Computed values

Sr$_2$PI (P$\bar{3}$m1) / TASK / hole effective mass m$_h$* harmonically averaged over directions 1.282 m_0
AlInGa4P4Sb2 (P1) / SOGGA / excess enthalpy over a mechanical mixture of Cm InGa$_2$P$_2$Sb and Cm AlGa$_2$P$_2$Sb 1.685 meV/atom